- Mo₃Nb₄V₂ (P-3m1), -1% biaxial strain in the (0001) plane: r2SCAN meta-GGA lattice parameter a 4.482 Å, c lattice constant 8.290 Å, mass density 8.766 g/cc, mean nearest-neighbor separation 2.706 Å, minimum distance from Nb to its nearest neighbors 2.717 Å, maximum first-shell bond length around niobium 2.829 Å
- CSe2 (Pnma): B1WC calculated direct band gap 3.541 eV